First-principles data

Calculations on a sheet of TaS2 (two layers, parallel, S over Ta) with rSCAN yield a density of states within about 0.2 eV of the Fermi level of 0.716 states/eV per atom.